Compound & Symmetry & System & Functional & Remark & Result \\
\hline
a-InGaZnO$_{4}$ terminated by OH at an areal density of 6.9 nm⁻² & - & band of the bend of OH bonded to Ga and In (the highest in wavenumber of 4 such; one mode per cell) at the reacting site after the step O-H* + WF6 → O-WF5* + HF, 1.2 nm² supercell & DFT-PBEsol & not checked against measurements; one small patch, and a learned potential made the glass; the product may have lower forms & infrared intensity (per cell, field normal to the surface) 3.4 km/mol \\
monoclinic zirconia & - & Ni at the Zr position ($\mathrm{Ni_{Zr}}$), charge -2, spin 1, about C1 symmetry, nucleus: O with 2 Zr at 2.01 to 2.09 Å and 1 Ni at 2.11 Å, 2.11 Å from the atom with the most spin & DFT-HSE06 & - & isotropic ¹⁷O hyperfine coupling a -19.6 MHz; axial ¹⁷O hyperfine coupling b (A∥ = a + 2b) -3.50 MHz; quadrupole coupling eQVzz/h of ¹⁷O -1.76 MHz; field-gradient asymmetry η 0.29; net spin on the atom (in its Voronoi cell) 0.033 electrons; net s spin on the atom (in its PAW sphere) 0.005 electrons \\
IrAl & Pm-3m, cubic & F randomly substituted for Ir, Ir-site fraction 12%, overall site fraction 6.1/100 & r2SCAN on PBEsol geometries & many defects may have changed form on relaxing; not fully relaxed & density of states at the Fermi level 0.16 states/(eV atom) \\
V_O + N near the interface of a-HfO$_{2}$ on a-InGa$_{3}$Zn$_{2}$O$_{8}$ & - & 0.1 Å into the a-HfO$_{2}$ from interface 2 & DFT-r2SCAN & one site in one model; shallow levels aren't counted; the passivant doesn't stay bonded at the defect; the defect moves or rebonds away from this site; includes a wider rearrangement of the stack; a more oxidized form may be more stable; its depth differs with its charge & stable charge with the Fermi level at the VBM of amorphous InGa3Zn2O8 5 e \\
silicon-I & - & Cl at an interstitial site neighboring substitutional Se ($\mathrm{Cl_{i}}$–$\mathrm{Se_{Si}}$), ground-state structure at each charge state q & DFT-r2SCAN & - & lowest principal value of the elastic dipole (positive if it expands the crystal) (charge 0) 4.3 eV; middle principal value of the elastic dipole (positive if it expands the crystal) (charge 0) 5.0 eV; highest principal value of the elastic dipole (positive if it expands the crystal) (charge 0) 30.9 eV \\
OsAl & Pm-3m, cubic & unsupported nanowire of diameter 0.57 nm with its axis along [110], made, 8 atoms/cell, cell formula Al$_{4}$Os$_{4}$ & PBEsol on rescaled r2SCAN geometries & not checked against measurements; partly reconstructed from the ideal cut & excess energy over the bulk crystal (0 K) 1.654 eV/atom; excess energy per nominal surface area (0 K) 2.80 J/m² \\
SiI$_{2}$OCH(CH$_{3}$)$_{2}$ on the Si/Ti-terminated C54 TiSi$_{2}$(131) surface (a < b < c setting) & - & - & rev-vdW-DF2 & some starts fell apart, so it may be short-lived & longest Si-I bond length within the adsorbate 2.88 Å \\
oxidation of the Si–Ge bond in Si(OH)$_{3}$-GeH$_{3}$ (a cluster model of SiGe) by aqueous H$_{2}$O$_{2}$ in the presence of NH$_{3}$ & - & stepwise oxidation by 1 molar preassociated etchant with 3 added explicit waters & B3LYP-D4/C-PCM & this method missed its lab check; ωB97M-V's barriers for Ge and SiGe are far above those from measured etch rates & Gibbs energy rise at 25 °C (between the two points that set ωB97M-V's barrier) 46.4 kJ/mol \\
first intermediate in the aqueous cleavage of the Si-C bond of SiF3-C6H5 (a cluster model of a low-k film, as made or after a plasma) by OH⁻ & - & 3 further explicit waters, etchant at 1 mol/L, associative path; at this point: adduct & B3LYP-D4/C-PCM & - & Si-C distance (bond to the leaving group) 1.872 Å; Si-O distance (new bond) 1.681 Å; angle between the new bond and the bond to the leaving group 121 degrees \\
amorphous multicomponent oxide with In, Ga and Zn cations in a mole ratio of 1:4:1 & - & O atom (bonded to 3 Ga; 3.60 Å from the defect) at an O vacancy (charge +2; the missing O was bonded to 2 Ga and 1 Zn; nearest metals Ga at 2.3 Å, Zn at 2.4 Å, Ga at 2.6 Å, Ga at 3.5 Å and Ga at 3.6 Å) & LAK on r2SCAN geometries & such values missed their lab check; a learned potential made the glass & quadrupole coupling C_Q of ¹⁷O 5.20 MHz \\
ordered Hf$_{0.5}$Zr$_{0.5}$O$_{2}$ & P-1, triclinic & Li at the Zr position ($\mathrm{Li_{Zr}}$), ordered alloy & DD-RSH-CAM & - & distance from the Li atom to its nearest neighbour, O (charge +1) 1.90 Å; displacement of the Li atom from the lattice site (charge +1) 0.78 Å; distance from the Li atom to its nearest neighbour, O (charge 0) 1.90 Å; displacement of the Li atom from the lattice site (charge 0) 0.62 Å; distance from the Li atom to its nearest neighbour, O (charge -1) 1.93 Å; displacement of the Li atom from the lattice site (charge -1) 0.36 Å \\
amorphous oxide of In and Zn in the atomic ratio 1:3 & - & O atom (bonded to 4 Zn; 3.56 Å from the defect) at interstitial H (charge +1; as a hydroxyl; nearest metals Zn at 2.3 Å, Zn at 2.4 Å, Zn at 2.5 Å, Zn at 2.8 Å and In at 3.3 Å) & LAK on r2SCAN geometries & such values missed their lab check; a learned potential made the glass; includes a lasting rearrangement of the glass & quadrupole coupling C_Q of ¹⁷O 1.58 MHz \\
amorphous Si3N4 with 4.3 F and 4.3 NH per nm² & - & etch step (*N)2(*NH)SiF + HF(g) + HF(g) → (*N)2SiF2···*NH2 + HF(g) (HF adding across the Si-N back bond (to *NH), with a second HF as the proton's relay), at the Si that starts bonded to F at 1.59, N at 1.69, N at 1.80 and N at 1.84 Å, 1.16 nm² cell & HSE06-D3(BJ)//r2SCAN+rVV10 & not checked against measurements; its edge-sharing tetrahedra may be unusually reactive; one patch of a glass that a learned potential made; one site of one small amorphous model; other bonds change too; the surface is metastable, as it has a lower form & reaction energy (from the separated reactants to the separated products) -2.69 eV \\
reaction of H$_{2}$O$_{2}$ with SiF$_{2}$(OH)(CH$_{2}$SiH$_{3}$) in water to give H$_{2}$O and SiF$_{2}$(OH)(OCH$_{2}$SiH$_{3}$) & - & in pure water, 1 M undissociated molecules, continuum solvation only & PBE0-D3(BJ)/SMD//B3LYP-D4 & checked against only a few measurements & Gibbs energy of reaction at 25 °C -288.9 kJ/mol \\
SiBr$_{2}$* on tetragonal MoSi$_{2}$(110) (Mo/Si termination) & - & - & r2SCAN+rVV10//rev-vdW-DF2 & the same calculation in rev-vdW-DF2 missed its lab check; some starts fell apart, so it may be short-lived & adsorption energy (negative if bound) -3.21 eV; formation energy (against HBr(g), SiH4(g) and H2(g)) -3.15 eV \\
zinc-blende ZnS & F-43m, cubic & Zn vacancy neighboring the S vacancy ($\mathrm{V_{Zn}}$–$\mathrm{V_{S}}$), ground-state structure at each charge state q & DFT-HSE06 & not checked against measurements & relaxation volume (charge -2, Fermi level at the valence band top) -28.5 Å³; relaxation volume (charge -2, Fermi level at the conduction band bottom) -48.8 Å³; slope of the formation energy with tensile biaxial strain in the (001) plane (charge -2, Fermi level at the valence band top) 110 meV/%; slope of the formation energy with tensile strain under uniaxial stress along [110] (charge -2, Fermi level at the valence band top, minimum over orientations) 34 meV/%; slope of the formation energy with tensile strain under uniaxial stress along [110] (charge -2, Fermi level at the valence band top, maximum over orientations) 78 meV/% \\
C on Si's site near the interface of nitrided SiO2 on the polar faces of 4H-SiC & - & 1.1 Å into the 4H-SiC from interface 2, the C face, (000-1), of 4H-SiC against nitrided SiO2, at a site bonded to 2 C + 2 N & DFT-r2SCAN & one site in one model; includes a wider rearrangement of the stack; its rebonding leaves an atom further out short of a bond; not converged with the cell's size; the same calculation in HSE06 missed its lab check & effective correlation energy U (charge +1) 0.28 eV \\
substrate-free GeO$_{2}$ film (tetragonal rutile, P42/mnm) with (110) orientation and 6 layers of cations & - & Al-doped on Ge sites in a 2×1 cell, 2 Al and 1 O vacancy per 36 Å² cell, bare, dopants in the middle layers & r2SCAN+rVV10 & not checked against measurements & mean change on doping in the bond vectors of cation layer 1 (counted from the surface, mean of both faces) 0.03 Å; mean change on doping in the bond vectors of cation layer 2 (counted from the surface, mean of both faces) 0.04 Å; mean change on doping in the bond vectors of cation layer 3 (counted from the surface, mean of both faces) 0.26 Å \\
HfSiO$_{4}$ (hafnium silicate) & I4$_{1}$/amd, tetragonal & Hf vacancy neighboring F at the O position ($\mathrm{V_{Hf}}$–$\mathrm{F_{O}}$), charge -1, atom: F with 1 Si at 1.62 Å and 1 Hf at 2.43 Å, part of the defect & DFT-r2SCAN & - & Bader charge of F (ground state) -0.84 e \\
Sb(N(CH$_{3}$)$_{2}$)3 + CH$_{3}$OH → Sb(N(CH$_{3}$)$_{2}$)2(CH$_{3}$O) + HN(CH$_{3}$)$_{2}$ (gas phase) & - & - & ωB97X-D3(BJ) & - & Sb-O distance (new bond in the first product) 1.96 Å; Sb-O Mayer bond order (new bond in the first product) 0.87; Hirshfeld charge on the Sb in the first product 0.50 e; H-N distance (new bond in the second product) 1.01 Å; H-N Mayer bond order (new bond in the second product) 0.98 \\
Rh_6/m-HfO$_{2}$(-111) with 2.3 terminal OH/nm² and 2.3 bridging OH/nm² & - & lowest-energy geometry found, no chemical reaction with the support & rev-vdW-DF2 & the same calculation in r2SCAN+rVV10 missed its lab check & energy per atom relative to the bulk metal 2.05 eV; binding energy per atom against free atoms (positive if bound) 4.06 eV \\
interstitial-type O defect near the boundary of non-crystalline ZrO$_{2}$ on non-crystalline Al$_{2}$O$_{3}$ & - & in a-Al$_{2}$O$_{3}$ 2.7 Å from interface 1, nearest neighbours 1 Al + 1 O when q = +2, 2 Al + 1 Zr when q = -2 & DFT-HSE06 & one site in one model; a metastable level; this method missed its lab check & vertical level above valence band of amorphous ZrO2 (charge +1 to 0) 3.01 eV; relaxation energy after the vertical transition (charge +1 to 0) 1.87 eV; vertical level above valence band of amorphous ZrO2 (charge 0 to +1) -0.06 eV; relaxation energy after the vertical transition (charge 0 to +1) 1.20 eV; mass-weighted displacement ΔQ between the charge states (+1/0) 3.3 amu^½ Å \\
SiCl$_{4}$* → SiCl$_{3}$* + Cl* elementary reaction on Si-terminated Mo$_{3}$Si ((110) facet) with an Cl precoverage of 7.4 per nm² & - & 1.35 nm² surface supercell & rev-vdW-DF2 & the layer rearranges into a higher form than its reference, and a lower one may exist & Si-Cl distance in the transition state (breaking bond) 2.46 Å; magnitude of the transition state's imaginary frequency (rigid slab) 72 cm-1; net Bader charge on the adsorbate in the transition state -0.39 e; zero-point correction to the forward barrier -0.02 eV \\
Si$_{2}$H$_{6}$* → 2 SiH$_{3}$* over I-covered, Si-terminated TaSi$_{2}$(10-12) at an I density of 6.5 nm⁻² & - & 1.53 nm² surface supercell & RPBE//rev-vdW-DF2 & the surface itself rearranges; the layer rearranges into a higher form than its reference, and a lower one may exist; the search may have missed a lower arrangement of the layer; any barrier to entering the layer is left out; no saddle, and the path may rise further & energy of the proposed path's top relative to the gas-phase reactant 2.96 eV \\